Simulation summary

When Na2CuIn3Hf3S12 [P-1] is calculated with r2SCAN+rVV10, the bulk elastic modulus is 48 GPa. We ran PBEsol on titanium telluride (Ti23Te10) [C2/m] and found that its bulk elastic modulus is 87 GPa. We ran r2SCAN+rVV10 on K19BaO(CN2)8F3 [Cm] and found that its bulk elastic modulus is 37 GPa. We ran r2SCAN on indium monoarsenide [P42/mnm] and found that its bulk elastic modulus is 48 GPa. When InAs (zincblende, F-43m) is measured, the bulk modulus is 60 GPa. We ran r2SCAN+rVV10 on Ba4GeP4 [P-43n] and found that its bulk elastic modulus is 45 GPa. When Ba3Lu2O5Cl2 [I4/mmm] is calculated with r2SCAN, the bulk elastic modulus is 73 GPa. When copper beryllium oxide (CuBe5O6) [P42/mmc] is calculated with r2SCAN+U, the bulk elastic modulus is 215 GPa. We ran r2SCAN on Zr4Mn3Fe3Pd2 intermetallic [P-6m2] and found that its bulk elastic modulus is 121 GPa. We ran r2SCAN on ZnGaO4B [Pnma] and found that its bulk elastic modulus is 174 GPa. We ran r2SCAN+U on Mo9CoNa5Cs15O40 [P1] and found that its bulk elastic modulus is 26 GPa. We ran r2SCAN on scandium titanium nitride (Sc4Ti20N13) [C2/m] and found that its bulk elastic modulus is 201 GPa. We ran r2SCAN on PbGe2O6 [P-31m] and found that its bulk elastic modulus is 189 GPa.